| Formula | Case | Method | Remark | Result |
|---|---|---|---|---|
| SiBr2(a) → SiBr(a) + Br(a) step on the C49-TiSi2(021) slab terminated by Si (bulk cell with a < c < b) | - | RPBE//rev-vdW-DF2 | the surface itself rearranges | reaction barrier measured from the adsorbed reactant 0.47 eV; ETS − E(gas-phase reactant) -0.99 eV |
| CH3NC(CH3)NCH* → CH3NC(CH3)NC* + H* on Ir(111) | - | RPBE//rev-vdW-DF2 | - | reaction barrier measured from the adsorbed reactant 0.76 eV |
| reaction Al(CH3CH(CH2)CH3)(dmap)* → Al(CH3CH(CH2)CH3)* + dmap* on Al/Ni-terminated NiAl(110) | dmap: 1-dimethylamino-2-propoxide | RPBE//rev-vdW-DF2 | the saddle has no imaginary mode on a rigid slab; a much lower path may exist; DFT didn't follow the whole path | reaction barrier measured from the adsorbed reactant 1.47 eV |
| decomposition of surface-bound B2 to 2 surface-bound boron atoms on the Mo(321) facet | - | rev-vdW-DF2 | this method missed its lab check | reaction barrier measured from the adsorbed reactant 1.08 eV |
| reaction Ni(CH2CCH2)(Cp)* → Ni(Cp)* + CH2CCH2* on Si-terminated NiSi2(111) | - | r2SCAN+rVV10//rev-vdW-DF2 | the same calculation in rev-vdW-DF2 missed its lab check; the barrier may be far too high, as the path may not begin at the reactant's lowest pose | reaction barrier measured from the adsorbed reactant 0.61 eV |
| surface reaction CCHC(C)CH(C)O_ads → CCHC(C)CHO_ads + C_ads over Ru(10-11) | - | rev-vdW-DF2 | this method missed its lab check | reaction barrier measured from the adsorbed reactant 0.50 eV |
| surface dissociation step CO(ad) → C(ad) + O(ad) on TiN(100), N/Ti termination | - | r2SCAN+rVV10//rev-vdW-DF2 | the same calculation in rev-vdW-DF2 missed its lab check | reaction barrier measured from the adsorbed reactant 1.53 eV; ETS − E(gas-phase reactant) 0.59 eV |
| the reaction Mo((CH3)3CN)(N(CH3)2)* → Mo((CH3)3CN)* + N(CH3)2* on Si-terminated tetragonal MoSi2(112) | - | RPBE//rev-vdW-DF2 | only an estimate, as no saddle converged | reaction barrier measured from the adsorbed reactant 0.75 eV |
| reaction Ru(tmm)(CO)3* → Ru(CH2C(CH)CH2)(CO)3* + H* on Al-terminated RuAl(100) precovered with 1.9 tmm per nm² | 1.61 nm² cell, tmm: trimethylenemethane | rev-vdW-DF2 | this method missed its lab check on clean surfaces' barriers | reaction barrier measured from the adsorbed reactant 1.15 eV; change in transition-state energy from the clean surface, with both energies relative to the gas -0.10 eV |
| reaction Al(hfac)(CH3)* → Al(hfac)* + CH3* on Cu(111) | hfac: hexafluoroacetylacetonate | r2SCAN+rVV10//rev-vdW-DF2 | the same calculation in rev-vdW-DF2 missed its lab check | reaction barrier measured from the adsorbed reactant 0.94 eV |
| the reaction C2H2* → 2 CH* on Rh(111) precovered with 3.0 CHC per nm² | 1.01 nm² cell | optB88-vdW//rev-vdW-DF2 | the same calculation in rev-vdW-DF2 missed its lab check on clean surfaces' barriers | reaction barrier measured from the adsorbed reactant 0.92 eV; reverse Ea relative to isolated adsorbed products 1.37 eV |
| the reaction AlCpI* → Al(Cp)* + I* on Al/Co-terminated CoAl(110) | - | r2SCAN+rVV10//rev-vdW-DF2 | the same calculation in rev-vdW-DF2 missed its lab check; close to its periodic image, so may depend on the cell's size; an earlier saddle may be higher; the slab's lower magnetic state isn't used | reaction barrier measured from the adsorbed reactant 0.43 eV |
| AlCl4(ads) → AlCl3(ads) + Cl(ads) on Al-terminated Al3Ta(110) | - | optB88-vdW//rev-vdW-DF2 | the same calculation in rev-vdW-DF2 missed its lab check | reaction barrier measured from the adsorbed reactant 0.05 eV |
| decomposition TiCl4* → TiCl3* + Cl* over Al-terminated γ-TiAl(110) | - | r2SCAN+rVV10//rev-vdW-DF2 | the same calculation in rev-vdW-DF2 missed its lab check; the slab's lower magnetic state isn't used | reaction barrier measured from the adsorbed reactant 0.66 eV; ETS − E(gas-phase reactant) -1.97 eV |
| surface reaction Al(CH3)ClF_ads → AlClF_ads + CH3_ads on Al3Ti(110), Al termination | - | rev-vdW-DF2 | this method missed its lab check; the top lies below the separated reactants or products | reaction barrier measured from the adsorbed reactant 0.40 eV; ETS − E(gas-phase reactant) -1.41 eV |
| dissociation step *Hf(NH2)Cl → *HfCl + *NH2 on the (100) facet of HfN terminated by both Hf and N | - | optB88-vdW//rev-vdW-DF2 | the same calculation in rev-vdW-DF2 missed its lab check; the program warned about an electronic state | reaction barrier measured from the adsorbed reactant 1.51 eV |